Computed values

When a neutral silicon monovacancy (VSi) (next to 4 Si, 4 Ta and 4 Ti) in Si3TaTi2 (space group P2/m, monoclinic) (36-atom host supercell) is calculated with DFT-PBEsol, the N(E) within ~0.4 eV of EF is 0.626 states/eV per atom.